First-principles data

According to DFT (r2SCAN), a freestanding nanowire (growth direction [111], diameter 0.87 nm) of cubic OsSi in Pm-3m, #221 (24 atoms/cell, cell formula Os12Si12, competing magnetic solution, m_max = 0.1 μ_B, Σm_i = 0.96 μ_B) has an E − E(nonmagnetic) per 24-atom cell of -0.007 eV.